Simulation summary

Within r2SCAN+D3(BJ)+SOC, Zr_{i}^{×} in LaZrGe [P4/nmm] (24-atom supercell, referenced to the pure elements) (remark: doubtful: it includes the strain energy of another functional's geometry) is found to have a defect formation energy of 2.2 eV.
Within HSE06 hybrid DFT, Na4MoN2O2 [P-1] is found to have a lattice constant a of 5.850 Å, a lattice constant b of 5.884 Å, a lattice constant c of 8.877 Å, a density of 3.042 g/cm³, a mean distance to the nearest neighbour of 2.066 Å and a mean distance from O to its nearest neighbour of 1.869 Å.